First-principles data

According to LDA, a (110) slab of LiAlTe2 (space group #122) (11.2 Å thick) has an electron affinity of 3.80 eV. According to r²SCAN, Li incorporated on the Ag sublattice (site 3 of 3) in Ag5Cu2 (space group #139) (1 of 25 replaced) has a near-Fermi-level density of states (DOS, window half-width ≈ 0.4 eV) of 0.270 states/eV per atom. According to r2SCAN+rVV10, PtTa2Te3Se3 (space group Cm) has an average nearest-neighbor distance around Se (CN = 3) of 2.598 Å and an average nearest-neighbor distance around Te (CN = 3) of 2.789 Å. According to r²SCAN, PtTe (space group P63/mmc) has a near-Fermi-level density of states (DOS, window half-width ≈ 0.4 eV) of 0.527 states/eV per atom.